compound & space group & functional & result \\
\hline
Ag5PS4Cl2 & Amm2 & r2SCAN & chlorine 3p band centre (filled states only, valence band top at zero) -3.00 eV \\
BaAl2Te4 & P4/nbm & r2SCAN+rVV10 & tellurium 5p band centre (filled states only, valence band top at zero) -1.68 eV \\
BaTeS3 & Pna21 & r2SCAN+rVV10 & sulfur 3p band centre (filled states only, valence band top at zero) -2.07 eV \\
Sb3TeAt7 & P3m1 & r2SCAN+rVV10 & tellurium 5p band centre (filled states only, valence band top at zero) -2.11 eV; per-atom electron population of the occupied At(6p) states 5.1; astatine 6p band centre (filled states only, valence band top at zero) -1.83 eV \\
LiGaSeS & Cc & r2SCAN & sulfur 3p band centre (filled states only, valence band top at zero) -2.11 eV \\
VSbSe4 & C2/m & r2SCAN+rVV10 & selenium 4p band centre (filled states only, valence band top at zero) -2.58 eV \\
Na2Rh2GeS6 & C2/m & r2SCAN & sulfur 3p band centre (filled states only, valence band top at zero) -2.75 eV \\
Ra2Cu2ThSe5 & C2/m & r2SCAN+rVV10 & selenium 4p band centre (filled states only, valence band top at zero) -2.77 eV \\